Simulation summary

CdAs (space group F-43m) | DFT-PBE | N(E) within ~0.2 eV of EF: 0.854 states/eV per atom | mean Fermi speed: 5.411 10⁵ m/s | ΔE relative to Pbca: 262.8 meV per atom